Relaxed structures from a DFT study of interstitial Si near the interface of SiO2 on Si3N4

They can include metastable forms and reference structures, such as a clean host or a free molecule. Learned potentials proposed many of the starting structures, and made any amorphous part.

A periodic cell (H11N81O75Si98, charge +4), relaxed in r2SCAN:
265
Lattice="11.3 0 0 0 11.3 0 0.0291 0.0511 25.4063" pbc="T T T"
O 8.435 8.858 0.01
O 6.284 10.12 0.108
Si 6.89 8.617 0.221
N 1.807 6.448 0.303
Si 3.209 9.715 0.258
O 10.552 10.574 0.308
O 8.968 5.9 0.377
N 10.729 7.855 0.409
Si 9.644 2.228 0.637
O 4.995 5.931 0.802
N 4.18 8.346 0.784
O 11.077 2.939 0.942
N 1.689 9.234 0.859
Si 1.148 2.007 1.035
Si 6.111 4.782 1.048
N 3.77 11.126 1.076
N 8.298 3.055 1.235
Si 5.505 10.904 1.238
Si 3.477 3.805 1.292
Si 10.019 6.604 1.37
N 6.256 1.018 1.6
O 2.555 2.518 1.664
N 5.086 3.496 1.712
N 9.273 0.842 1.828
N 6.629 7.968 1.837
Si 1.544 6.114 1.918
Si 10.637 11.105 1.857
Si 7.776 1.562 2.031
N 11.214 5.506 1.977
N 0.67 0.88 2.22
N 2.726 4.946 2.314
Si 5.014 8.38 2.344
N 7.108 5.25 2.407
Si 1.31 9.166 2.55
Si 5.521 2.148 2.704
Si 8.037 3.855 2.727
N 5.171 10.033 2.754
Si 7.41 6.879 2.902
N 9.154 7.069 2.905
H 10.275 9.037 2.908
N 10.992 9.755 2.853
Si 3.737 11.028 2.867
N 1.5 7.523 3.047
N 7.089 2.521 3.379
Si 10.983 4.612 3.413
H 3.676 6.808 3.44
N 2.377 10.173 3.488
N 4.304 1.249 3.624
N 0.875 3.427 3.739
N 9.473 3.866 3.689
N 4.426 7.444 3.679
Si 0.697 1.698 3.813
Si 2.39 4.23 3.821
H 9.679 1.492 3.889
N 10.465 1.312 4.494
Si 9.694 6.733 4.532
N 11.181 5.984 4.633
N 6.866 7.201 4.588
N 2.443 5.657 4.715
Si 1.363 6.903 4.684
N 1.939 1.126 4.899
N 3.428 3.499 4.984
Si 3.506 1.84 5.083
Si 5.253 7.11 5.143
Si 1.89 10.696 5.071
H 7.372 2.414 5.154
N 8.56 5.516 5.271
Si 9.043 3.888 5.383
N 0.356 10.368 5.713
Si 10.328 0.288 5.795
N 9.255 7.793 5.834
N 8 2.674 5.931
Si 3.306 4.951 5.943
N 4.871 5.617 6.044
Si 7.82 6.816 5.982
H 5.634 10.695 6.1
N 1.847 7.69 6.181
N 3.094 10.116 6.192
H 10.929 4.861 6.254
N 8.937 10.706 6.291
N 5.088 8.228 6.513
N 10.221 4.202 6.58
N 4.163 1.477 6.665
Si 3.36 8.491 6.726
Si 4.403 11.066 6.799
Si 9.29 9.097 6.881
N 10.825 0.828 7.324
N 2.273 5.162 7.346
N 7.001 6.524 7.433
Si 0.397 10.604 7.422
Si 7.416 2.464 7.523
Si 5.777 5.229 7.472
N 6.007 3.488 7.692
Si 1.813 6.78 7.699
N 7.696 9.16 7.739
Si 7.987 10.896 7.757
N 6.767 0.841 7.917
Si 6.344 8.12 7.863
N 10.729 9.268 7.944
Si 4.605 2.471 8.068
N 0.574 3.168 8.234
Si 10.224 3.783 8.226
N 1.667 0.141 8.325
N 3.188 7.66 8.27
Si 0.577 1.483 8.435
N 8.89 2.715 8.453
N 4.37 10.629 8.495
Si 1.94 4.098 8.618
N 3.223 3.091 8.868
N 4.884 5.521 8.883
N 0.526 6.864 8.879
Si 5.648 0.293 9.208
Si 0.158 8.496 9.249
N 8.884 11.196 9.197
Si 2.791 10.531 9.258
Si 4.302 7.015 9.436
N 5.636 8.126 9.473
Si 9.354 1.513 9.581
N 10.182 4.821 9.587
N 4.921 1.712 9.712
H 5.264 4.983 9.657
N 1.693 9.28 9.757
N 11.047 1.405 9.966
H 9.331 4.777 10.132
N 1.698 4.825 10.175
Si 0.212 5.705 10.207
N 6.48 10.629 10.302
Si 3.565 2.519 10.458
Si 8.051 11.201 10.69
N 10.846 8.679 10.866
Si 5.929 9.106 10.852
N 8.387 1.622 10.975
N 3.829 6.568 11.025
H 8.748 7.03 11.072
N 2.222 1.598 11.211
Si 0.507 1.231 11.429
Si 2.927 5.109 11.355
Si 1.135 9.111 11.368
Si 2.788 11.315 11.467
N 3.838 3.688 11.673
N 11.143 6.264 11.833
Si 9.92 7.536 11.793
N 4.507 9.167 11.922
O 7.09 8.759 11.956
N 1.169 10.751 12.076
N 8.724 10.818 12.252
Si 3.763 7.645 12.351
N 2.012 8.042 12.402
Si 8.99 1.248 12.514
N 10.684 1.697 12.647
O 2.218 5.457 12.784
O 5.721 4.778 12.995
Si 1.117 6.631 12.95
Si 7.495 9.957 13.041
N 6.126 11.085 13.029
O 3.285 11.117 13.206
Si 4.584 3.632 13.275
N 9.59 8.21 13.331
Si 4.741 10.183 13.331
O 5.334 2.23 13.529
H 10.221 8.97 13.563
O 7.98 1.719 13.696
N 4.663 7.089 13.775
Si 1.663 10.736 13.785
O 7.48 6.805 13.949
Si 6.463 1.188 13.979
Si 6.05 6.008 13.985
Si 0.084 1.98 14.176
O 1.202 3.121 14.181
O 0.889 0.586 14.503
O 0.797 6.93 14.515
O 3.607 3.799 14.597
Si 8.431 7.982 14.592
O 1.579 9.44 14.646
N 7.559 9.481 14.692
N 4.801 9.604 14.925
O 10.239 2.216 15.238
Si 4.503 7.942 15.284
Si 2.264 3.321 15.428
O 6.187 5.217 15.392
O 6.335 0.573 15.479
Si 1.512 8.026 15.492
Si 6.279 10.237 15.692
O 3.03 7.638 15.841
O 9.187 7.82 15.992
O 2.422 1.854 16.171
O 5.638 7.466 16.348
O 1.537 4.371 16.463
O 10.515 5.795 16.829
Si 6.34 6.034 16.782
Si 10.237 2.005 16.85
O 0.778 8.309 16.87
O 0.102 0.958 17.212
O 8.743 1.559 17.175
O 7.845 6.181 17.348
Si 9.345 6.821 17.268
O 6.135 9.993 17.276
Si 1.706 0.916 17.368
Si 0.224 4.678 17.434
O 1.988 10.594 17.466
O 10.61 3.365 17.593
O 5.478 5.213 17.822
Si 1.214 9.294 18.119
O 4.689 2.831 18.337
Si 7.963 1.819 18.565
O 7.282 3.291 18.579
O 6.817 0.738 18.723
O 2.266 1.641 18.694
O 9.726 7.533 18.676
O 11.097 9.762 18.745
Si 5.815 10.807 18.665
O 4.357 0.194 18.76
Si 5.803 3.938 18.757
O 0.614 5.141 18.911
Si 3.833 1.692 19.116
O 2.087 8.397 19.169
Si 9.993 8.883 19.557
O 9.05 1.518 19.712
O 8.558 9.585 19.776
O 6.023 9.859 19.96
O 5.721 4.59 20.224
O 3.834 6.56 20.205
Si 0.739 4.993 20.519
Si 2.506 7.474 20.465
O 3.938 2.151 20.654
O 1.826 3.816 20.737
Si 7.373 9.858 20.866
O 1.318 6.459 20.954
Si 4.82 5.609 21.096
O 10.63 8.775 21.054
Si 8.956 1.014 21.248
O 10.649 4.565 21.3
Si 3.129 3.252 21.512
O 7.663 11.339 21.505
O 10.235 0.096 21.619
O 2.889 8.488 21.686
O 8.929 2.433 22.037
O 3.959 4.563 22.001
O 5.784 6.537 21.984
O 7.282 8.721 22.024
Si 10.839 9.993 22.13
Si 10.035 3.552 22.448
O 1.114 10.302 22.386
O 2.661 2.428 22.802
Si 6.825 7.397 22.846
Si 2.188 9.226 22.921
O 11.261 2.649 22.979
O 8.101 6.483 23.276
O 10.114 9.465 23.482
Si 1.389 2.891 23.643
O 9.352 4.313 23.725
O 1.437 4.576 23.742
O 1.285 8.149 23.755
O 3.684 6.527 23.974
O 3.231 9.829 24.035
Si 8.329 5.348 24.418
N 6.134 7.758 24.397
Si 2.547 5.467 24.525
H 9.571 1.747 24.691
O 1.484 1.842 24.892
O 6.909 4.754 25.001
Si 4.708 7.134 25.096
Si 9.974 9.266 25.061
O 3.381 4.223 25.157
Si 1.078 7.957 25.331

A periodic cell (H11N81O75Si98, charge +4), relaxed in r2SCAN:
265
Lattice="11.3 0 0 0 11.3 0 0.0291 0.0511 25.4063" pbc="T T T"
O 8.448 8.876 0.011
O 6.287 10.127 0.102
Si 6.903 8.628 0.215
N 1.824 6.458 0.311
Si 3.221 9.731 0.257
O 10.585 10.576 0.3
O 8.989 5.902 0.368
N 10.741 7.862 0.411
Si 9.661 2.239 0.623
O 5.012 5.938 0.798
N 4.19 8.356 0.772
O 11.098 2.941 0.935
N 1.711 9.237 0.877
Si 1.172 2.014 1.023
Si 6.131 4.79 1.046
N 3.782 11.135 1.084
N 8.323 3.068 1.24
Si 5.52 10.915 1.239
Si 3.497 3.82 1.293
Si 10.029 6.61 1.371
N 6.279 1.026 1.596
O 2.574 2.532 1.657
N 5.105 3.504 1.71
N 9.291 0.845 1.792
N 6.636 7.975 1.827
Si 10.66 11.117 1.849
Si 1.557 6.121 1.925
Si 7.801 1.571 2.027
N 11.228 5.512 1.976
N 0.707 0.877 2.2
N 2.747 4.96 2.321
Si 5.023 8.392 2.335
N 7.122 5.259 2.408
Si 1.331 9.17 2.569
Si 5.543 2.155 2.701
Si 8.055 3.867 2.735
N 11.012 9.764 2.845
N 5.19 10.04 2.752
Si 7.413 6.892 2.904
N 9.159 7.077 2.9
H 10.291 9.053 2.93
Si 3.756 11.03 2.877
N 1.507 7.525 3.064
N 7.111 2.526 3.379
Si 11.002 4.613 3.411
H 3.669 6.824 3.422
N 2.404 10.168 3.519
N 4.326 1.254 3.618
N 0.893 3.423 3.728
N 9.496 3.87 3.694
N 4.415 7.464 3.663
Si 0.724 1.694 3.792
Si 2.405 4.231 3.82
H 9.707 1.721 3.943
N 10.478 1.294 4.428
Si 9.69 6.723 4.527
N 11.179 5.981 4.631
N 6.85 7.248 4.576
N 2.422 5.641 4.736
Si 1.359 6.897 4.7
N 1.961 1.133 4.894
N 3.464 3.509 4.968
Si 3.531 1.849 5.068
H 7.474 2.387 5.134
Si 5.239 7.154 5.129
Si 1.887 10.71 5.089
N 8.534 5.521 5.247
Si 9.084 3.924 5.399
Si 10.274 0.306 5.743
N 0.321 10.402 5.665
N 9.263 7.79 5.824
N 8.113 2.632 5.909
Si 3.308 4.947 5.952
N 4.848 5.672 6.034
Si 7.814 6.835 5.953
N 1.853 7.662 6.208
N 8.921 10.675 6.249
H 10.958 4.882 6.289
N 3.036 10.136 6.28
N 5.061 8.248 6.519
N 10.261 4.207 6.601
H 5.487 10.61 6.567
N 4.154 1.53 6.673
Si 3.334 8.497 6.768
Si 9.287 9.084 6.876
Si 4.21 11.143 7.026
N 10.716 0.851 7.284
N 2.323 5.103 7.404
Si 5.802 5.287 7.425
N 7.007 6.57 7.414
Si 0.326 10.624 7.366
Si 7.472 2.481 7.481
N 6.077 3.567 7.513
Si 1.84 6.74 7.731
N 7.693 9.17 7.733
Si 7.985 10.902 7.717
N 6.796 0.855 7.829
Si 6.334 8.15 7.854
N 10.732 9.27 7.94
Si 4.715 2.572 7.992
N 1.571 0.193 8.193
Si 10.25 3.8 8.244
N 0.59 3.138 8.316
N 3.178 7.664 8.306
Si 0.46 1.469 8.434
N 8.896 2.748 8.489
Si 1.999 4.016 8.693
N 4.154 10.971 8.786
N 4.945 5.542 8.877
N 0.584 6.892 8.918
N 3.339 3.037 8.963
Si 5.703 0.421 9.202
N 8.822 11.209 9.194
Si 0.185 8.531 9.27
Si 4.306 7.022 9.443
Si 2.506 10.874 9.436
N 5.595 8.189 9.457
Si 9.309 1.52 9.613
N 5.401 2.018 9.593
N 10.206 4.858 9.584
H 5.443 5.093 9.642
N 1.642 9.455 9.873
N 10.992 1.271 9.988
H 9.359 4.813 10.134
N 1.719 4.81 10.201
Si 0.24 5.715 10.224
N 6.422 10.691 10.314
Si 4.071 2.576 10.462
Si 8.014 11.199 10.697
N 2.14 0.724 10.846
N 10.821 8.598 10.846
Si 5.841 9.171 10.843
N 8.363 1.61 11.016
N 3.854 6.546 11.039
H 8.712 6.954 11.121
Si 0.376 0.715 11.435
Si 2.924 5.097 11.38
Si 1.076 9.107 11.463
Si 3.488 0.721 11.834
N 3.822 3.646 11.751
Si 9.904 7.485 11.795
N 11.139 6.218 11.864
O 6.99 8.768 11.944
N 4.418 9.224 11.933
Si 3.732 7.652 12.349
N 0.732 10.524 12.35
N 8.652 10.786 12.255
N 1.994 7.983 12.406
Si 8.982 1.202 12.543
N 10.691 1.56 12.646
O 2.223 5.42 12.813
O 5.721 4.79 12.986
Si 1.109 6.591 12.978
Si 7.415 9.941 13.039
N 6.042 11.086 13.08
N 9.588 8.214 13.315
O 3.191 11.205 13.345
Si 4.606 3.659 13.363
H 10.152 9.05 13.439
Si 4.655 10.171 13.397
O 5.351 2.254 13.62
O 7.979 1.664 13.742
N 4.666 7.102 13.764
Si 1.511 10.66 13.838
O 7.498 6.808 13.932
Si 6.458 1.166 14.044
Si 6.062 6.033 13.969
O 1.285 2.982 14.104
Si 0.089 1.903 14.161
O 0.8 6.895 14.544
O 0.829 0.521 14.646
O 3.608 3.825 14.648
Si 8.441 7.994 14.579
O 1.722 9.382 14.712
N 7.519 9.465 14.685
N 4.76 9.575 14.973
O 10.282 2.297 15.227
Si 4.488 7.903 15.303
Si 2.249 3.279 15.417
O 6.196 5.214 15.364
O 6.318 0.538 15.532
Si 1.539 7.971 15.527
Si 6.254 10.197 15.72
O 3.043 7.517 15.886
O 9.168 7.838 15.996
O 2.448 1.844 16.192
O 5.657 7.449 16.338
O 1.461 4.324 16.405
Si 10.231 2.04 16.835
O 10.517 5.819 16.817
Si 6.351 6.013 16.767
O 0.795 8.286 16.894
O 8.74 1.556 17.136
O 0.098 1.014 17.239
O 7.852 6.161 17.337
Si 9.339 6.83 17.263
O 6.125 9.946 17.303
Si 1.701 0.922 17.379
Si 0.193 4.677 17.42
O 1.969 10.601 17.475
O 10.536 3.401 17.611
O 5.481 5.186 17.793
Si 1.213 9.296 18.127
O 4.692 2.818 18.335
Si 7.968 1.802 18.537
O 7.284 3.272 18.566
O 6.825 0.716 18.695
O 2.269 1.636 18.71
Si 5.809 3.925 18.746
O 9.711 7.533 18.677
O 11.089 9.758 18.742
Si 5.813 10.793 18.675
O 4.359 0.185 18.767
O 0.64 5.135 18.884
Si 3.837 1.684 19.12
O 2.099 8.42 19.183
Si 9.986 8.882 19.556
O 9.056 1.5 19.683
O 8.555 9.59 19.776
O 6.02 9.864 19.984
O 5.736 4.601 20.203
O 3.851 6.575 20.198
Si 0.758 4.996 20.495
Si 2.522 7.484 20.465
O 3.957 2.153 20.656
O 1.849 3.824 20.723
O 1.331 6.463 20.934
Si 7.38 9.869 20.874
Si 4.84 5.618 21.082
O 10.626 8.773 21.052
Si 8.97 1.018 21.227
O 10.669 4.571 21.277
O 7.673 0.052 21.501
Si 3.149 3.262 21.503
O 10.245 0.098 21.605
O 2.903 8.484 21.698
O 8.951 2.443 22.004
O 3.981 4.573 21.989
O 5.805 6.544 21.973
O 7.298 8.734 22.033
Si 10.844 9.995 22.121
Si 10.052 3.562 22.427
O 1.12 10.301 22.373
O 2.679 2.446 22.796
Si 6.84 7.404 22.843
Si 2.196 9.235 22.923
O 11.279 2.662 22.965
O 8.116 6.494 23.275
O 10.123 9.471 23.478
Si 1.405 2.906 23.634
O 9.364 4.321 23.703
O 1.449 4.59 23.741
O 1.297 8.164 23.767
O 3.695 6.535 23.971
O 3.232 9.852 24.036
Si 8.348 5.353 24.411
N 6.148 7.765 24.393
Si 2.558 5.478 24.528
H 9.583 1.78 24.67
O 1.504 1.853 24.878
O 6.928 4.759 24.999
Si 4.722 7.139 25.091
Si 9.989 9.273 25.058
O 3.394 4.236 25.159
Si 1.091 7.965 25.341

A periodic cell (H11N81O75Si98, charge +1, net moment 1 μB), relaxed in r2SCAN:
265
Lattice="11.3 0 0 0 11.3 0 0.0291 0.0511 25.4063" pbc="T T T"
O 6.291 10.101 0.107
Si 6.871 8.586 0.221
N 1.78 6.447 0.318
Si 3.209 9.69 0.289
O 10.515 10.559 0.316
O 8.978 5.894 0.374
N 10.711 7.846 0.422
Si 9.638 2.225 0.672
O 4.986 5.896 0.779
N 4.184 8.325 0.791
O 11.087 2.925 0.925
N 1.675 9.232 0.88
Si 1.158 1.994 1.041
Si 6.123 4.78 1.071
N 3.772 11.105 1.065
N 8.307 3.066 1.276
Si 3.476 3.821 1.31
Si 5.511 10.877 1.252
Si 10.005 6.599 1.403
N 6.278 1.005 1.571
O 2.55 2.532 1.665
N 5.087 3.488 1.697
N 9.275 0.84 1.825
N 6.635 7.925 1.81
Si 1.522 6.115 1.941
Si 10.63 11.092 1.873
N 11.201 5.489 1.988
Si 7.781 1.557 2.052
N 0.679 0.859 2.206
N 2.721 4.967 2.323
Si 5.034 8.37 2.343
N 7.106 5.252 2.434
Si 1.31 9.146 2.58
Si 5.521 2.122 2.668
Si 8.032 3.858 2.783
N 5.21 10.008 2.772
Si 3.755 10.954 2.846
Si 7.403 6.899 2.942
N 9.157 7.078 2.911
N 10.991 9.743 2.863
H 10.273 9.03 2.951
N 1.496 7.498 3.084
N 7.071 2.504 3.393
Si 10.98 4.598 3.437
H 3.665 6.804 3.438
N 4.307 1.199 3.538
N 2.391 10.136 3.529
N 0.88 3.412 3.728
N 9.484 3.835 3.727
N 4.412 7.443 3.667
Si 0.693 1.683 3.8
Si 2.391 4.236 3.824
H 9.701 1.812 4.062
N 10.46 1.281 4.459
Si 9.681 6.704 4.549
N 11.179 5.967 4.644
N 6.843 7.35 4.579
Si 1.381 6.86 4.732
N 3.517 3.475 4.835
N 2.437 5.593 4.803
N 1.944 1.121 4.865
Si 3.513 1.816 4.937
Si 5.251 7.179 5.136
Si 1.893 10.701 5.101
H 7.429 2.432 5.175
N 8.487 5.535 5.186
Si 9.06 3.981 5.445
N 0.323 10.432 5.706
Si 10.275 0.329 5.802
N 9.277 7.793 5.847
N 8.073 2.672 5.946
Si 7.803 6.841 5.928
Si 3.387 4.842 5.995
N 4.907 5.648 6.007
N 1.865 7.673 6.216
H 10.98 4.82 6.303
N 3.075 10.155 6.288
N 8.906 10.704 6.3
N 4.182 1.529 6.515
N 5.066 8.261 6.538
N 10.27 4.161 6.612
H 5.551 10.656 6.578
Si 3.356 8.505 6.788
Si 9.293 9.089 6.899
Si 4.261 11.184 7.01
N 10.709 0.863 7.365
N 2.32 5.115 7.427
Si 5.814 5.306 7.431
N 7.026 6.572 7.418
Si 0.351 10.636 7.404
Si 7.464 2.496 7.525
Si 4.454 2.903 7.526
N 6.086 3.553 7.655
Si 1.856 6.75 7.742
N 7.683 9.166 7.749
Si 6.317 8.139 7.844
Si 7.941 10.889 7.755
N 6.793 0.92 8.009
N 10.763 9.282 7.975
N 1.623 0.21 8.176
Si 10.321 3.773 8.235
N 0.662 3.129 8.338
N 3.176 7.681 8.328
Si 0.536 1.482 8.448
N 8.919 2.734 8.518
Si 2.073 3.993 8.697
N 4.19 11.12 8.775
N 3.434 2.961 8.93
N 4.921 5.542 8.862
N 0.63 6.948 8.972
N 8.889 11.129 9.19
Si 5.676 0.468 9.338
Si 0.27 8.6 9.312
Si 9.409 1.426 9.511
Si 4.294 7.012 9.451
N 5.599 8.155 9.46
Si 2.574 11.035 9.495
N 10.28 4.825 9.582
H 5.335 5.005 9.618
H 9.361 5.064 9.931
N 1.722 9.574 9.897
N 11.046 1.256 10.011
N 1.761 4.788 10.204
Si 0.3 5.72 10.209
N 6.484 10.59 10.245
N 5.389 1.8 10.393
Si 3.681 2.293 10.536
Si 8.049 11.066 10.647
N 2.405 1.057 10.719
Si 6.777 2.809 10.839
Si 5.858 9.122 10.847
N 8.269 1.585 10.928
N 10.914 8.697 10.898
H 8.816 7.043 11.038
N 3.87 6.513 11.058
Si 0.635 0.894 11.413
Si 2.948 5.045 11.404
Si 1.174 9.238 11.486
N 3.683 3.511 11.783
N 11.194 6.253 11.837
Si 9.993 7.537 11.77
O 7.062 8.77 11.928
N 4.474 9.196 11.925
N 8.709 10.791 12.215
Si 3.761 7.663 12.341
N 0.92 10.706 12.293
N 2.035 8.043 12.427
Si 9.045 1.189 12.495
N 10.719 1.644 12.597
O 2.248 5.448 12.825
O 5.576 4.774 13.003
Si 1.153 6.636 12.959
Si 7.433 9.961 13.016
N 6.087 11.097 13.034
Si 4.498 3.583 13.345
N 9.618 8.174 13.318
Si 4.605 10.268 13.331
H 10.229 8.954 13.546
O 3.245 11.137 13.535
O 7.988 1.699 13.627
O 5.389 2.276 13.651
N 4.648 7.094 13.781
Si 1.676 10.774 13.82
O 7.452 6.788 13.896
Si 6.476 1.161 13.996
Si 6.004 6.01 13.959
Si 0.065 1.931 14.151
O 1.155 3.114 14.204
O 0.811 6.904 14.53
Si 8.425 7.96 14.531
O 0.875 0.606 14.607
O 3.566 3.77 14.684
O 1.464 9.457 14.698
N 7.585 9.473 14.655
N 4.857 9.584 14.915
O 10.203 2.198 15.216
Si 4.499 7.96 15.274
O 6.203 5.207 15.361
O 6.411 0.546 15.497
Si 2.198 3.3 15.457
Si 1.496 8.047 15.48
Si 6.299 10.202 15.665
O 3.024 7.678 15.843
O 9.115 7.779 15.972
O 2.389 1.868 16.242
O 5.609 7.438 16.36
O 1.482 4.364 16.489
Si 10.205 1.988 16.821
O 10.461 5.782 16.832
Si 6.31 6.01 16.76
O 0.776 8.243 16.899
O 8.718 1.525 17.169
O 0.059 0.958 17.257
Si 9.289 6.808 17.257
O 6.177 9.969 17.267
Si 1.665 0.89 17.382
Si 0.163 4.666 17.435
O 7.799 6.152 17.378
O 1.951 10.57 17.477
O 10.541 3.357 17.574
O 5.439 5.153 17.77
Si 1.196 9.256 18.115
O 4.664 2.786 18.338
Si 7.949 1.794 18.56
O 7.258 3.261 18.564
Si 5.82 10.772 18.646
O 4.355 0.151 18.747
O 6.802 0.719 18.744
O 2.242 1.572 18.734
Si 5.775 3.905 18.73
O 9.678 7.522 18.666
O 11.08 9.731 18.746
O 0.548 5.115 18.919
Si 3.815 1.641 19.118
O 2.074 8.389 19.193
Si 9.971 8.861 19.554
O 9.033 1.506 19.714
O 8.546 9.582 19.771
O 6.017 9.834 19.955
O 5.709 4.583 20.186
O 3.821 6.545 20.2
Si 0.722 4.967 20.519
Si 2.494 7.457 20.478
O 3.929 2.116 20.654
O 1.828 3.8 20.71
O 1.305 6.433 20.948
Si 7.363 9.834 20.869
Si 4.819 5.594 21.082
O 10.603 8.743 21.053
Si 8.954 0.988 21.249
O 10.642 4.535 21.308
Si 3.122 3.232 21.5
O 7.656 11.317 21.507
O 10.233 0.064 21.599
O 2.878 8.449 21.71
O 8.936 2.402 22.044
O 3.966 4.536 21.976
O 5.791 6.515 21.96
O 7.279 8.688 22.011
Si 10.834 9.962 22.132
O 1.114 10.264 22.361
Si 10.034 3.529 22.47
O 2.65 2.424 22.793
Si 6.816 7.37 22.86
Si 2.177 9.195 22.949
O 11.271 2.635 22.983
O 8.096 6.45 23.262
O 10.118 9.457 23.486
Si 1.395 2.896 23.662
O 9.346 4.3 23.724
O 1.432 4.58 23.725
O 1.256 8.138 23.776
O 3.662 6.517 23.979
O 3.214 9.801 24.049
Si 8.33 5.34 24.435
N 6.112 7.742 24.378
Si 2.521 5.475 24.551
H 9.543 1.774 24.714
O 1.501 1.838 24.891
O 6.917 4.74 25.012
Si 4.696 7.13 25.107
Si 9.956 9.248 25.073
O 3.338 4.215 25.167
O 8.44 8.863 25.341
Si 1.064 7.968 25.366
